the isolated neutral Re–Ir diatomic system (putative electronic ground state) was studied in scalar-relativistic r2SCAN, where its energy of the next electron configuration found above the lowest (0.45 Å apart) equals 0.03 eV, its energy of the next electron configuration found above the lowest (0.5 Å apart) equals 0.35 eV, its energy of the next electron configuration found above the lowest (0.6 Å apart) equals 0.41 eV, its energy of the next electron configuration found above the lowest (0.7 Å apart) equals 0.05 eV, its energy of the next electron configuration found above the lowest (0.8 Å apart) equals 0.05 eV and its energy of the next electron configuration found above the lowest (0.9 Å apart) equals 0.07 eV.
Within HSE06 hybrid DFT, substitutional P at the S site in a freestanding 2H-MoS₂ monolayer under a compressive biaxial strain of 2% (remark: such values missed their lab check) is found to have a transition level above valence band (0/-1) of 0.62 eV, a transition level below conduction band (0/-1) of 1.88 eV and a transition level relative to the vacuum level (0/-1) of -5.67 eV.
Within PBEsol ΔSCF on r2SCAN+rVV10 geometries, an O atom (bonded to C and Al; accepting an H bond from O; one of 3 alike) of intact adsorbed Al(OMe)3 on hydroxylated α-Al2O3(0001), with 15.3 bridging OH per nm² (coverage 0.73 per nm²) (remark: its lab check passed, but had no case like this) is found to have a core-level O 1s binding energy (from the vacuum level of the adsorbate-free surface, calibrated to one measured line) of 536.12 eV and a core-level O 1s binding-energy shift (relative to the substrate's own line) of 1.78 eV.
Within ωB97M-V/SMD//B3LYP-D4 with 12 explicit outer waters, Ge(C₉H₆NO)(OH)₄⁻ (aq) (octahedral, singlet, ligand bound by 1 phenolic O and 1 ring N; ligand, in any protonation state: 8-hydroxyquinolinate) is found to have a total intrinsic atomic orbital charge on the outer waters of -0.36 e.
Within harmonic transition-state theory on RPBE//rev-vdW-DF2, the reaction Rh(CH2CHCH2)(CO)2* → Rh(CH2CCH2)(CO)2* + H* on Si-terminated MnP-type RhSi(011) (axes b < a < c) precovered with 12.6 H per nm² (lateral cell area: 1.58 nm²) (remark: the layer rearranges into a higher form than its reference, and a lower one may exist; the barrier may be too low, as DFT didn't follow the whole path; may be too fast, as any rise to the separated fragments isn't counted; the reactant is unbound in this method, so this means little) is found to have a log10 of the forward rate constant in s⁻¹ (200 °C) of -4.3, a log10 of the forward rate constant in s⁻¹ (300 °C) of -1.2 and a log10 of the forward rate constant in s⁻¹ (400 °C) of 1.1.
Within DFT (PBEsol), the band of the up-and-down vibration of H bonded to three Ru (one mode per cell) at the reacting site after the step Et* → CH2=CH2* + H* (earlier: Et is adsorbed alone) on pristine Ru(0001) (A_cell = 1.0 nm²) (remark: not checked against measurements; the product may have lower forms) is found to have an infrared intensity (per cell, field normal to the surface) of 0.0 km/mol.
Ni on Zr's site in monoclinic ZrO2 in P21/c (charge 0, spin 1, about C1 symmetry, nucleus: Zr with 7 O at 2.05 to 2.28 Å, 3.87 Å from the atom with the most spin) was studied in HSE06 hybrid DFT (remark: not checked against measurements; a lower, rearranged state exists), where its quadrupole coupling eQVzz/h of ⁹¹Zr equals -35.0 MHz and its field-gradient asymmetry η equals 0.35.
Within RPBE at r2SCAN's lattice, the lithium–hydrogen complex (Li_Al–Hᵢ) in w-aluminum nitride (charge -1, C3v symmetry, local vibrational mode: the 2nd highest of 2, mostly of atoms other than the defect's H and Li, in a phonon gap) (remark: its lab check passed, but had no case like this) is found to have a harmonic wavenumber of 596 cm-1.
The band of the Si-O stretch of OH bonded to Hf and Si (one mode per cell) at the reacting site after the step Hf-O-H* + SiCl4 → Hf-O-SiCl3* + HCl (earlier: HfCl4 binds at O-H and loses Cl as HCl, then H2O replaces the grafted group's Cl with OH, releasing HCl (three times)) on SiO₂(101) (α-cristobalite, 4.9 single silanols/nm²) (A_cell = 1.6 nm²) was studied in rev-vdW-DF2 (remark: not checked against measurements; the product may have lower forms), where its infrared intensity (per cell, field normal to the surface) equals 51 km/mol.
The reaction O(surface) + F2(g) → 2 F(surface) + 1/2 O2(g) on SrTiO₃(001) (tetragonal, TiO₂-terminated), starting from the bare surface, with 2.5 O per square nanometre exchanged for 2 F apiece (A = 1.21 nm² per surface cell) was studied in r2SCAN+rVV10 (remark: not checked against measurements), where its mean reaction energy (from zero up to this coverage) equals -5.69 eV.
Within DFT (PBEsol), Na+Y co-substituted ZnO in the zinc blende structure (cation site fractions: Na 16.7%, Y 16.7%) (σ = 0, single SQS configuration, Zn₃₂Na₈Y₈O₄₈) (remark: the same calculation in HSE06 missed its lab check) is found to have a calculated band gap (counting any defect levels) of 1.23 eV.
the gas-phase reaction IrHBr2 → IrBr + HBr was studied in transition-state theory on CCSD(T)//PBE0-D3(BJ) (remark: not checked against measurements; the saddle lies below the separated products; spin-orbit coupling is treated only roughly; the program warned about an electronic state), where its log10 of the high-pressure rate constant in s⁻¹ (200 °C) equals -11.5, its log10 of the high-pressure rate constant in s⁻¹ (300 °C) equals -6.7 and its log10 of the high-pressure rate constant in s⁻¹ (400 °C) equals -3.2.
Within ωB97X-D3(BJ), the gas-phase protolysis SiHI2OCH3 + CH3OH → SiI2(OCH3)2 + H2 is found to have a Si-H distance (reacting bond in the first reactant) of 1.47 Å, a Si-H Mayer bond order (reacting bond in the first reactant) of 0.95, a Hirshfeld charge on the Si in the first reactant of 0.32 e, a H-O distance (reacting bond in the second reactant) of 0.96 Å and a H-O Mayer bond order (reacting bond in the second reactant) of 0.98.
Within LAK on r2SCAN geometries, a Zn atom (neighbours O at 1.92, 2.00 and 2.01 Å; H at 1.56 Å; nearest metal In at 2.89 Å; 1.56 Å from the defect) at interstitial H (charge -1; as H on metal; nearest metals Zn at 1.6 Å, In at 2.0 Å, Zn at 2.4 Å, Zn at 2.6 Å and Zn at 3.2 Å) in amorphous In-Ga-Zn oxide (In:Ga:Zn = 5:1:6) (remark: such values missed their lab check; a learned potential made the glass; usually not the lowest form at this charge; includes a lasting rearrangement of the glass) is found to have a quadrupole coupling C_Q of ⁶⁷Zn of -23.6 MHz and a field-gradient asymmetry η of 0.50.
an As vacancy with added Cl near the interface of Al2O3 on cation-terminated In0.5Ga0.5As(001) (2.0 Å into the In0.5Ga0.5As from interface 1, the upper cation-terminated (001) face of In0.5Ga0.5As against Al2O3) was studied in r2SCAN meta-GGA (remark: one site in one model; shallow levels aren't counted), where its stable charge across the gap of In0.5Ga0.5As equals 2 e.
Within ωB97M-V/SMD//B3LYP-D4 with no outer waters and a literature proton hydration energy, the conversion of aqueous [Sn(C₂H₉N₂)(OH)(H₂O)₃]²⁺ to [Sn(C₂H₈N₂)(OH)]⁺ and H⁺ accompanied by loss of 3 H₂O molecules (ligand, in any protonation state: ethylenediamine) (remark: this method missed its lab check; the method's mean absolute error on like measurements is 4.1 log units) is found to have a pKa at 25 °C of -4.7 and a standard Gibbs energy of reaction at 25 °C of -26.9 kJ/mol.